Computed values

Crystal; Space group; Case; Theory; Remark; Result
MgNi₂O₃; Fm3̄m; -; DFT-r2SCAN; -; incompressibility 199 GPa
O₈V₂Zn₃; P4₃32; (111) facet; DFT-r2SCAN; may be polar; specific surface energy 1.10 J/m^2
N₈Na₈SrW₂Zn; C2; -; DFT-HSE06; -; computed band gap 2.70 eV
MgSc₂Te₄; Pnma; -; r2SCAN+rVV10; -; formation energy from the elements -1.28 eV/atom
AuInSe₂; R3̄m; neutral indium vacancy defect, indium-rich environment; DFT-r2SCAN; -; E_f 3.09 eV
C₃Mo₂V₂; C2/m; (311̄) facet; DFT-r2SCAN; -; specific surface energy 1.77 J/m^2
N₂Na₂OSn₃; Cm; -; r2SCAN+rVV10; -; "shear modulus 23 GPa; Young's modulus E 61 GPa"
FLa₆N₅; C2/m; (101̄) facet; RPBE; -; DFT-RPBE adsorption energy Ead of molecularly adsorbed N₂ -0.25 eV